{"compound": "tetragonal InGa2P3", "space_group": "I-4m2", "method": "PET-OMAD-S (machine-learned potential)", "direction-averaged lattice contribution to the thermal conductivity at 300 K [W m-1 K-1]": 42.00, "300 K lattice thermal conductivity (LTC) transverse to the c axis [W m-1 K-1]": 47.28, "orientation-averaged phonon thermal conductivity at 300 K for isotopically pure material [W m-1 K-1]": 43.58}
{"compound": "tetragonal SiSe2", "space_group": "I-42d", "method": "PET-OMAD-S (machine-learned potential)", "direction-averaged lattice contribution to the thermal conductivity at 300 K [W m-1 K-1]": 3.270, "300 K lattice thermal conductivity (LTC) transverse to the c axis [W m-1 K-1]": 2.957, "c-axis lattice thermal conductivity at 300 K [W m-1 K-1]": 3.896, "orientation-averaged phonon thermal conductivity at 300 K for isotopically pure material [W m-1 K-1]": 3.378}